When a neutral Ir vacancy in IrPt in R-3m (32-atom cell, Ir-rich) is calculated with optB88-vdW (remark: doubtful: it includes the strain energy of another functional's geometry), the E_form is 1.1 eV.

When a neutral Ta-on-Nb antisite defect in Li2TaNbO6 in No. 146 (40-atom cell, chemical potentials of the pure elements) is calculated with DFT-PBE (remark: doubtful), the E_form is -0.6 eV.

We ran r2SCAN+rVV10 on a neutral Al monovacancy in ZnCdGaAl3O8 in No. 160 (28-atom cell, chemical potentials of the pure elements) (remark: doubtful: it includes the strain energy of another functional's geometry) and found that its E_form is 12.2 eV.

When a neutral Ga monovacancy in GaAl3As3Bi in No. 160 (32-atom cell, chemical potentials of the pure elements) is calculated with PET-OMat-S (machine-learned potential), the E_form is 2.6 eV.

When neutral interstitial H in ordered W0.25Mo0.75Te2 in No. 25 (24-atom cell, chemical potentials of the pure elements) is calculated with DFT (LDA) (remark: doubtful: it includes the strain energy of another functional's geometry), the E_form is 0.3 eV.

When a neutral Sb-on-S antisite (site 1 of 4) in GeSb2S4 in R3m (28-atom cell, from the pure elements) is calculated with DFT (LDA) (remark: doubtful: it includes the strain energy of another functional's geometry), the E_form is 1.2 eV.

When a neutral Cd vacancy in Cd2TeSe in P-4m2 (32-atom cell, from the pure elements) is calculated with DFT-r2SCAN (remark: doubtful), the E_form is 3.1 eV.

When a neutral As monovacancy (site 3 of 3) in ordered GaAs0.6Sb0.4 in No. 8 (30-atom cell, chemical potentials of the pure elements) is calculated with DFT-r2SCAN (remark: doubtful), the E_form is 2.9 eV.

When a neutral O monovacancy (site 3 of 6) in MgZn5O6 in No. 8 (36-atom cell, chemical potentials of the pure elements) is calculated with DFT-PBE, the E_form is 4.1 eV.

We ran DFT (LDA) on a neutral Sr monovacancy in SrAlGe in No. 187 (24-atom cell, chemical potentials of the pure elements) (remark: doubtful: it includes the strain energy of another functional's geometry) and found that its E_form is 2.8 eV.

When a neutral W-on-Ru antisite defect (site 2 of 2) in ordered W0.5Mo0.5Ru3 in No. 187 (24-atom cell, chemical potentials of the pure elements) is calculated with WC (remark: doubtful: it includes the strain energy of another functional's geometry), the E_form is 0.5 eV.

We ran DFT-r2SCAN on a neutral C-on-Ge antisite defect in Si2CGe in No. 160 (28-atom cell, chemical potentials of the pure elements) and found that its E_form is -1.1 eV.

We ran PBE+D3(BJ) on a neutral Pt monovacancy (next to 6 Se) in Pt3SSe3Te2 in No. 156 (36-atom cell, chemical potentials of the pure elements) and found that its E_form is 2.8 eV.

When a neutral Si monovacancy (site 6 of 6) in Pt5Ni3Ge2Si6 in No. 6 (32-atom cell, chemical potentials of the pure elements) is calculated with DFT-PBE, the E_form is 1.1 eV.

We ran DFT-PBE on neutral interstitial F in Na2Li4CdCl8 in No. 139 (30-atom cell, chemical potentials of the pure elements) and found that its E_form is -0.9 eV.

When a neutral Te monovacancy in PdTe2 in No. 205 (24-site supercell, μ_Te at the Te-rich limit) is calculated with r2SCAN+rVV10 (remark: doubtful: it includes the strain energy of another functional's geometry), the E_form is 1.6 eV.

We ran WC on a neutral S-on-Te antisite defect in ordered SiTe0.5S1.5 in No. 5 (36-atom cell, chemical potentials of the pure elements) (remark: doubtful: it includes the strain energy of another functional's geometry) and found that its E_form is -0.8 eV.

When a neutral W monovacancy in NbWS3Te in No. 156 (24-atom cell, chemical potentials of the pure elements) is calculated with DFT-r2SCAN (remark: doubtful: it includes the strain energy of another functional's geometry), the E_form is 6.1 eV.

We ran DFT-r2SCAN on a neutral Se monovacancy (site 2 of 7) in Hf3TaSe7Te in No. 156 (36-atom cell, chemical potentials of the pure elements) (remark: doubtful: it includes the strain energy of another functional's geometry) and found that its E_form is 2.6 eV.

When a neutral Al monovacancy in AlBN2 in No. 6 (32-atom cell, chemical potentials of the pure elements) is calculated with DFT-PBEsol, the E_form is 5.5 eV.

When a neutral Al monovacancy (site 4 of 4) in InGaAl4P4As2 in No. 5 (48-atom cell, chemical potentials of the pure elements) is calculated with SevenNet-0+D3(BJ) (machine-learned potential), the E_form is 2.6 eV.

We ran PET-OMat-S (machine-learned potential) on a neutral Zr monovacancy in ZrMo2 in No. 141 (-0.8% biaxial (001) strain, 24-atom supercell, Mo-rich conditions) and found that its E_form is 4.3 eV.

We ran MACE-MPA-0 (machine-learned potential) on a neutral Re monovacancy in Ti2ReB2 in No. 127 (30-atom cell, chemical potentials of the pure elements) and found that its E_form is 3.2 eV.

When a neutral Ge monovacancy (6-fold site) in TiReGe in No. 157 (27-atom cell, chemical potentials of the pure elements) is calculated with DFT-PBE, the E_form is 2.8 eV.

When a neutral Se-on-Sb antisite in tetradymite-type Sb2SeTe2 in R-3m (under +2% of biaxial strain in the (0001) plane, 35-atom cell, from the pure elements) is calculated with PBE+D3(BJ), the E_form is 1.2 eV.

We ran r2SCAN+D3(BJ) on a neutral Se-on-S antisite in Zr3S2Se4 in P-3m1 (36-atom cell, from the pure elements) and found that its E_form is 0.5 eV.

We ran MACE-MPA-0 (machine-learned potential) on a neutral Sb monovacancy (site 1 of 2) in a sheet of GeSb2Te4 (28-atom cell, chemical potentials of the pure elements) and found that its E_form is 0.7 eV.

We ran PET-OMAD-S (machine-learned potential) on a neutral Al vacancy in A15 Mo3Al in Pm-3n (32-atom cell, Mo-rich) and found that its E_form is 3.2 eV.

We ran revPBE on the neutral Ge self-interstitial in Hf2Ge in No. 140 (24-site supercell, μ_Hf at the Hf-rich limit) (remark: doubtful: it includes the strain energy of another functional's geometry) and found that its E_form is 7.0 eV.

When the neutral W self-interstitial in ε-Fe2N-type W2C (27-site supercell, μ_C at the C-rich limit) is calculated with DFT-PBEsol, the E_form is 6.8 eV.

When a neutral W-on-Ge antisite in WGe2SiO8 in Immm (24-atom cell, from the pure elements) is calculated with DFT-PBE, the E_form is 0.0 eV.

We ran PET-OMat-S (machine-learned potential) on a neutral Ta monovacancy in alpha-Ta2C in No. 164 (27-site supercell, μ_C at the C-rich limit) and found that its E_form is 3.3 eV.